| Crystal | Symmetry | Method | V/N [Å³ per atom] |
|---|---|---|---|
| TiVSi4 | F222 | PBEsol | 13.1 |